polar orthorhombic (Pca21) ZrO2 with N on 1.56% of the anion sites and F on 1.56% of the anion sites, variable-cell relaxation to zero stress, Zr32O62NF supercell by r²SCAN+rVV10 (remark: not checked against measurements) => ε∞ (mean) 5.08
unimolecular decomposition of CF2(g) to CF(g) and F(g) by PBE0-D3(BJ)//ωB97X-D3(BJ) (remark: not checked against measurements) => D_0 5.24 eV
a C dangling bond (backed by three Si) near the interface of Al2O3 on 4H-SiC(0001), 1.0 Å into the 4H-SiC from interface 2, the C face, (000-1), of 4H-SiC against Al2O3, total charge +1, reaction: C-H → bare C + H in a nearby bond by HISS + transition-state theory with a kT/h prefactor (remark: one path at one site in one model; the products have a lower arrangement; the same calculation in HSE06 missed its lab check) => log10(k_reverse [s⁻¹]) at 125 °C, incl. ZPE -13.1, log10(k_reverse [s⁻¹]) at 400 °C, incl. ZPE -2.3
reaction Co(Me-amd)* → Co(CH3NC(CH3)NCH2)* + H* on Al/Co-terminated CoAl(110), Me-amd: N,N'-dimethylacetamidinate by optB88-vdW//rev-vdW-DF2 (remark: this method puts whole depositions too far uphill; the program warned about an electronic state) => energy of reaction with all species adsorbed separately -0.58 eV
clean m-HfO2(-111), etch step CHF3(g) → CF2 (near the surface, with no covalent bond to it) + F (on 1 Hf) + H (on 1 O) (CHF3 breaking its C-F bond), in-plane supercell area: 1.31 nm2 by HSE06-D3(BJ)//r²SCAN+rVV10 (remark: not checked against measurements) => pre-reaction adsorption energy, negative for a bound state -0.60 eV, reaction energy from the separated reactants to the product 0.34 eV
a free-standing (0001) film of 8 cation layers cut from α (corundum, R-3c) Al2O3, indexed on a 4.8 × 4.8 × 13.0 Å cell, with 2 HF taken up on each face per 20 Å² cell by r²SCAN+rVV10 (remark: not checked against measurements; sensitive to the arrangement of H; the k-mesh can miss a band edge) => higher of the two faces' vacuum levels minus the valence band edge energy 7.29 eV, ionization energy of the surface with the lower vacuum level 5.80 eV
α-quartz SiO2, (B_Si + Sn_Si) complex, defect charge 0, electron spin 1/2, point symmetry ~C1 by PBEsol on HSE06 geometries => total net spin on boron atoms -0.01 electrons, total net spin on oxygen atoms 1.01 electrons, total net spin on silicon atoms 0.00 electrons, total net spin on tin atoms 0.00 electrons
elementary step CH2CHCH2O* + * → CH2CHCH2* + O* on Rh(111) by r²SCAN+rVV10//rev-vdW-DF2 (remark: not checked against measurements; the slab's lower magnetic state isn't used) => energy of reaction with all species adsorbed separately -0.77 eV
Si(001)-(2×1), bare except at the reaction site, reaction SiH2CH3* → SiH2* + CH3* (decomposition of an adsorbed fragment; the group's CH3 moves to a surface Si atom that is bonded to its site, and its Si atom bonds to a surface Si atom that is bonded to its site) at neighbouring atoms of two dimers in one row (Si-SiH2CH3 and Si-H), 2.36 nm² simulation cell by rev-vdW-DF2//r²SCAN+rVV10 (remark: r2SCAN+rVV10 missed its lab check on barriers; a bare dimer is flat rather than buckled in some state) => activation energy 0.97 eV, reverse reaction barrier 1.09 eV
In-doped layered hexagonal GaN (33.3% of cation sites, layers held flat), on a wurtzite-phase (0001) template at +1% epitaxial strain, single quasirandom Ga32In16N48 supercell by HSE06 on r²SCAN+rVV10 geometries (remark: this method missed its lab check) => theoretical Eg (counting any defect levels) 2.29 eV
second transition state in the aqueous cleavage of the Ge-Si bond of Ge(SiH3)(OH)2-SiH3 (a cluster model of SiGe) by F⁻ with NH4⁺, 3 further explicit waters, etchant at 1 mol/L, its parts already together, associative path; at this point: Ge-Si breaks by B3LYP-D4/C-PCM => germanium–silicon separation along the bond to the leaving group 3.568 angstrom, modulus of the imaginary frequency ωi 60 1/cm
the reaction SiCl3F* → SiCl2F* + Cl* on Si-terminated Mo5Si3(110) by rev-vdW-DF2 (remark: not checked against measurements) => energy of reaction with all species adsorbed separately -1.52 eV
the reaction RhCl3* + Si* → RhCl2* + SiCl* on Si-terminated MnP-type RhSi(011) (axes b < a < c) by RPBE//rev-vdW-DF2 (remark: this method puts whole depositions too far uphill) => energy of reaction with all species adsorbed separately -0.53 eV
perovskite-phase SrTiO3, (001) film clamped to the lattice of SrVO3, space group I4cm, pseudocubic axes a ≤ b, single domain at 0 K and fixed strain by DFT-LDA (remark: the same calculation in r2SCAN+rVV10 missed its lab check; the cell is polar, so this may be a frozen ferroelectric's response; omits the quantum motion that keeps real SrTiO3 non-polar) => mean static dielectric constant ε0 95.3, static εr perpendicular to the film surface 92.1, static k-value in the a direction 96.9, static permittivity εb 96.9, total (ionic + electronic) dielectric constant in the c direction 92.1
activated complex for sulfur diffusion into the (111) face of iridium, 1.7 S/nm², most stable surface site ↔ most stable subsurface site within the top 2.15 Å by rev-vdW-DF2 => height of the sulfur atom over the uppermost atoms of the pristine surface 0.09 angstrom, shortest d(S–Ir) 2.13 angstrom, q_Bader(S) -0.17 e
ZB GaAs, point defect Co_Ga by DD-RSH-CAM => Co–As nearest-neighbour bond length for charge 0 2.45 angstrom, Co off-site displacement, q = 0 0.04 angstrom, Co–As nearest-neighbour bond length for charge -1 2.46 angstrom, Co off-site displacement, q = -1 0.04 angstrom